Calculated properties

the reaction Ru(hfac)2* + O* → Ru(CF3C(O)CC(CF3)O)(hfac)* + OH* on Ru(0001), hfac: hexafluoroacetylacetonate / harmonic transition-state theory on optB88-vdW//rev-vdW-DF2 (remark: the same calculation in rev-vdW-DF2 missed its lab check on barriers) / log10 of the forward reaction rate per site in s⁻¹ at unit coverages and 200 °C: -7.4 / log10 of the forward reaction rate per site in s⁻¹ at unit coverages and 300 °C: -3.8 / log10 of the forward reaction rate per site in s⁻¹ at unit coverages and 400 °C: -1.2 / log10 of the reverse rate constant in s⁻¹ at 300 °C, per site at unit coverages: 2.7
Langmuir–Hinshelwood step HCOOH* + Br* → HCOO* + HBr* on the (110) surface of Mo precovered with 5.3 Br per nm², surface cell area 1.12 nm² / harmonic transition-state theory on optB88-vdW//rev-vdW-DF2 (remark: the same calculation in rev-vdW-DF2 missed its lab check on clean surfaces' barriers; the layer rearranges into a higher form than its reference, and a lower one may exist) / log10 of the forward reaction rate per site in s⁻¹ at unit coverages and 200 °C: 1.1 / log10 of the forward reaction rate per site in s⁻¹ at unit coverages and 300 °C: 3.2 / log10 of the forward reaction rate per site in s⁻¹ at unit coverages and 400 °C: 4.7 / log10 of the reverse rate constant in s⁻¹ at 300 °C, per site at unit coverages: 8.7
CH<sub>3</sub>CH<sub>2</sub>OH(ads) → CH<sub>3</sub>CHOH(ads) + H(ads) on the Rh(111) surface / harmonic transition-state theory on r²SCAN+rVV10//rev-vdW-DF2 (remark: the same calculation in rev-vdW-DF2 missed its lab check on barriers; the slab's lower magnetic state isn't used) / decadic logarithm of the forward rate coefficient in s⁻¹ at 200 °C: 7.0 / decadic logarithm of the forward rate coefficient in s⁻¹ at 300 °C: 8.1 / decadic logarithm of the forward rate coefficient in s⁻¹ at 400 °C: 8.8 / log10 of the reverse rate constant in s⁻¹ at 300 °C, per site at unit coverages: 5.8 / log10 of the probability of reaction per surface impingement from the gas at 300 °C: -0.5
the reaction CF3C(O)CC(CF3)O* → CF2C(O)CC(CF3)O* + F* on Ir(211) / harmonic transition-state theory on optB88-vdW//rev-vdW-DF2 (remark: the same calculation in rev-vdW-DF2 missed its lab check on barriers) / decadic logarithm of the forward rate coefficient in s⁻¹ at 200 °C: 4.5 / decadic logarithm of the forward rate coefficient in s⁻¹ at 300 °C: 6.0 / decadic logarithm of the forward rate coefficient in s⁻¹ at 400 °C: 7.0 / log10 of the reverse rate constant in s⁻¹ at 300 °C, per site at unit coverages: 1.6
SiH<sub>2</sub>N(C(CH<sub>3</sub>)(NCH(CH<sub>3</sub>)<sub>2</sub>))(CH(CH<sub>3</sub>)<sub>2</sub>)* → SiHN(C(CH<sub>3</sub>)(NCH(CH<sub>3</sub>)<sub>2</sub>))(CH(CH<sub>3</sub>)<sub>2</sub>)* + H* on Si-terminated NiSi<sub>2</sub>(111) / harmonic transition-state theory on r²SCAN+rVV10//rev-vdW-DF2 (remark: the same calculation in rev-vdW-DF2 missed its lab check on barriers) / decadic logarithm of the forward rate coefficient in s⁻¹ at 200 °C: 6.5 / decadic logarithm of the forward rate coefficient in s⁻¹ at 300 °C: 7.7 / decadic logarithm of the forward rate coefficient in s⁻¹ at 400 °C: 8.6 / log10 of the reverse rate constant in s⁻¹ at 300 °C, per site at unit coverages: 7.2
reaction C2* → 2 C* on Al-terminated γ-TiAl(110) / harmonic transition-state theory on rev-vdW-DF2 (remark: this method missed its lab check on barriers; the saddle has no imaginary mode on a rigid slab; the surface itself rearranges; the barrier may be too low, as DFT didn't follow the whole path) / decadic logarithm of the forward rate coefficient in s⁻¹ at 200 °C: 2.9 / decadic logarithm of the forward rate coefficient in s⁻¹ at 300 °C: 4.6 / decadic logarithm of the forward rate coefficient in s⁻¹ at 400 °C: 5.8 / log10 of the reverse rate constant in s⁻¹ at 300 °C, per site at unit coverages: 1.7